Computed values

r²SCAN+U predicts that KMnF2 in #47 has a largest local moment of 4.24 μB, a saturation magnetisation μ_0M_s of 0.00 T and an energy change from FM to the most stable non-FM ordering of -46 meV per magnetic atom.
r²SCAN+U gives CrVF5 in C2/c a largest local moment of 3.06 μB, a saturation magnetisation μ_0M_s of 0.00 T and an energy change from FM to the most stable non-FM ordering of -1.5 meV per magnetic atom. When it is measured, the saturation moment per atom is 0.123 μB.
r2SCAN meta-GGA predicts that TiCrC2 in #194 has a largest local moment of 0.32 μB.
r2SCAN meta-GGA predicts that Mn4GeS2 in I4/mmm has a largest local moment of 3.92 μB, a saturation magnetisation μ_0M_s of 0.00 T and an energy change from FM to the most stable non-FM ordering of -375 meV per magnetic atom.
r2SCAN meta-GGA predicts that Tl2Fe4O7 in #8 has a largest local moment of 3.47 μB, a saturation magnetisation μ_0M_s of 0.00 T and an energy change from FM to the most stable non-FM ordering of -215 meV per magnetic atom.
r²SCAN+U predicts that MnFeO4 in #63 has a largest local moment of 3.91 μB, a saturation magnetisation μ_0M_s of 0.50 T and an energy change from FM to the most stable non-FM ordering of -140 meV per magnetic atom.
r2SCAN meta-GGA predicts that RbHgF4 in I41/a has a largest local moment of 0.33 μB, a saturation magnetisation μ_0M_s of 0.00 T and an energy change from FM to the most stable non-FM ordering of -2.5 meV per magnetic atom.
r2SCAN meta-GGA predicts that Mn2Si3 in P-4c2 has a largest local moment of 2.45 μB, a saturation magnetisation μ_0M_s of 0.37 T, an absolute spin polarisation at the Fermi level of 100 % and an energy change from FM to the most stable non-FM ordering of 18 meV per magnetic atom.